AgSnBi (I4mm), (110) surface plane, 11.9 Å thick layer / r²SCAN+D3(BJ)-ATM / density of states within about 0.2 eV of the Fermi level 0.368 states/eV per atom
VNi (P4/nmm), (101) surface, 10.3 Å film / DFT-LDA / density of states within about 0.2 eV of the Fermi level 1.229 states/eV per atom
MnCo5Ga2 (I4/mmm), (100) surface, 10.0 Å film / r2SCAN meta-GGA / density of states within about 0.2 eV of the Fermi level 0.620 states/eV per atom / spin polarisation near the Fermi level -31.09 % / largest spin moment on one atom 3.764 μB
BaCu$_{4}$P$_{2}$ (C2/m), (110) surface plane, 11.4 Å thick layer / HSE06 hybrid DFT / density of states within about 0.2 eV of the Fermi level 0.236 states/eV per atom
W$_{6}$Ag (R$\bar{3}$), (10$\bar{1}$0) surface plane, 3.4 Å thick layer / mTASK / density of states within about 0.2 eV of the Fermi level 0.789 states/eV per atom
PtPd3P (C2/m) / rev-vdW-DF2 / density of states within about 0.2 eV of the Fermi level 0.467 states/eV per atom
Sc$_{3}$RhGa$_{2}$ (P4/mmm) / DFT (PBEsol) / density of states within about 0.2 eV of the Fermi level 0.504 states/eV per atom
Sc$_{8}$AgGa$_{2}$ (C2/m), (110) surface plane, 4.4 Å thick layer / HSE12 / density of states within about 0.2 eV of the Fermi level 0.585 states/eV per atom
MnPd$_{2}$Ga, (100) film, approximately 8 Å in thickness, {110}-oriented in the parent tetragonal frame, aluminum in place of the outermost gallium / r2SCAN meta-GGA (remark: doubtful) / density of states within about 0.2 eV of the Fermi level 0.429 states/eV per atom / spin polarisation near the Fermi level -11.40 %
TiRu$_{3}$Al$_{2}$ (Cmmm), (010) surface plane, 6.3 Å thick layer / r²SCAN+rVV10 / density of states within about 0.2 eV of the Fermi level 0.783 states/eV per atom
MgMnRhPt (F$\bar{4}$3m) / r2SCAN meta-GGA / density of states within about 0.2 eV of the Fermi level 0.349 states/eV per atom / mean Fermi velocity 6.095 10⁵ m/s / spin polarisation near the Fermi level 8.26 % / largest spin moment on one atom 3.935 μB
CaMgNi$_{2}$In$_{4}$ (Amm2), (010) surface plane, 10.5 Å thick layer / HSE06 hybrid DFT (remark: doubtful) / density of states within about 0.2 eV of the Fermi level 0.390 states/eV per atom
Ta$_{2}$Ru (I4/mmm) / HSE06 hybrid DFT / density of states within about 0.2 eV of the Fermi level 0.611 states/eV per atom / mean Fermi velocity 4.779 10⁵ m/s
LaCuGa$_{3}$ (I4mm) / BLYP / density of states within about 0.2 eV of the Fermi level 0.353 states/eV per atom
Au$_{5}$Zn$_{4}$Ge (P4/mmm) / HSE12s / density of states within about 0.2 eV of the Fermi level 0.204 states/eV per atom
V$_{7}$Mo$_{2}$ (C2/m), (100) surface plane, 17.9 Å thick layer / HSE06 hybrid DFT / density of states within about 0.2 eV of the Fermi level 0.873 states/eV per atom